formula  space group  system  method  remark  result
HfO2(-111) (monoclinic, fluorinated, F coverage 18.3 nm⁻²)  -  surface Hf atom (bonded to 4 F and O, and to N of the adsorbate; 0.1 Å above the adsorbate-free surface's top heavy atom) beside intact adsorbed Hf(NEtMe)4, adsorbed at an areal density of 0.76/nm²  r2SCAN on r2SCAN+rVV10 geometries  the surface is metastable, as it has a lower form; a bond of the surface opens; less sure, as electrons probably drifted into a level that the hole pulls down  net Bader charge of the core-ionized hafnium atom, core-hole charge included 2.77 e
hexagonal dipalladium silicide  P-62m  Hf_Si, lowest-energy inequivalent site  r²SCAN  -  Bader charge on Hf 1.82 e; local magnetic moment on Hf 0 μB; V_rel 10.7 Å3; minimum Hf-Pd distance 2.57 Å
SiO2(101) (α-cristobalite, single SiOH: 4.9 nm⁻²)  -  Hf atom (in a molecule with no bond to the surface; bonded to 2 Cl and 10 C) of intact adsorbed HfCp2Cl2, adsorbed at an areal density of 0.61/nm²  r2SCAN on r2SCAN+rVV10 geometries  -  Bader charge on Hf in the ground state 2.19 e; net Bader charge of the core-ionized hafnium atom, core-hole charge included 2.08 e; adsorbate's uptake of Bader electrons in response to core ionisation (overstates the charge transfer) 0.06
β-trisilicon tetranitride  P63/m  (Hf_Si–O_i) defect complex, charge 0, atom: Hf with 5 N at 1.99 to 2.77 Å and 1 O at 2.03 Å, part of the defect  r²SCAN  -  ground-state Bader charge of Hf 2.33 e
hexagonal zirconium boride  P6/mmm  hafnium diffusion by exchange with a vacancy, replacing zirconium, with a zirconium-site vacancy as its partner  r²SCAN  -  Bader charge on Hf in the most stable configuration 1.72 e; local magnetic moment on Hf in the most stable configuration 0 μB; ground-state relaxation volume -4.8 Å3; shortest Hf–B interatomic distance in the most stable configuration 2.53 Å; shortest Hf–Zr interatomic distance in the most stable configuration 3.16 Å
OH/Si(111) (1 ML, atop)  -  Hf atom (bonded to 4 Cl, and to 2 O of the surface) of intact adsorbed HfCl4, adsorbed at an areal density of 0.87/nm²  r2SCAN on r2SCAN+rVV10 geometries  an idealized termination  Bader charge on Hf in the ground state 2.47 e
WN  Pm-3m  Hf on W's site  r²SCAN  -  Bader charge on Hf 1.95 e; local magnetic moment on Hf 0 μB; V_rel 4.2 Å3; minimum Hf-N distance 2.13 Å
hydroxylated monoclinic ZrO2(-111), with 4.5 bridging OH per nm²  -  Hf atom (in C6H17HfN2O; bonded to 2 N and O, and to 2 O of the surface) of the adsorbed product of the step O-Hf(NEtMe)3* + H2O → O-Hf(NEtMe)2(OH)* + HNEtMe (earlier: Hf(NEtMe)4 binds at O-H and loses NEtMe as HNEtMe), coverage 0.75 per nm²  r2SCAN on r2SCAN+rVV10 geometries  the product may have lower forms  Bader charge on Hf in the ground state 2.46 e; net Bader charge of the core-ionized hafnium atom, core-hole charge included 2.53 e; adsorbate's uptake of Bader electrons in response to core ionisation (overstates the charge transfer) 0.39